| formula | case | method | remark | energy of the solute at its most stable segregation site minus that at an interstitial site in bulk MoSi2 [eV] |
|---|---|---|---|---|
| B in an interstitial site of the (103) symmetric tilt grain boundary about [010] in C11b MoSi2 | one solute per 0.99 nm² of boundary area | PBEsol | not checked against measurements | -0.56 |